DFT results

At the r²SCAN+rVV10 level, the short-circuited W(110)/Pca2_1-Hf<sub>0.5</sub>Zr<sub>0.5</sub>O<sub>2</sub>(001)/W(110) heterostructure (8 cation planes thick, ordered alloy, bcc W strained to fit the film, abrupt single-domain model, polarization counted from cubic fluorite, with 1/2 N added for each outermost cation at its top interface, polarized away from the top interface) (remark: not checked against measurements; includes any change in the interface's reconstruction) shows an energy change on adding nitrogen to the stoichiometric interface from N<sub>2</sub> at 0 K, no correction applied of -2.23 eV per N added. According to r²SCAN+rVV10, a wurtzite-phase Al<sub>0.67</sub>Sc<sub>0.33</sub>N (0001) layer between two grounded Ti-terminated TiN (111) contacts (8 cation planes thick, ordered alloy with zigzag chains of the rarer cation, rock-salt TiN strained to fit the film, single domain, with 1/3 N added for each outermost cation at its top interface, polarized toward the top interface) (remark: not checked against measurements; the electrode is strained by up to 5.6%; includes any change in the interface's reconstruction) has an energy change on adding nitrogen to the stoichiometric interface from N<sub>2</sub> at 0 K, no correction applied of -2.47 eV per N added.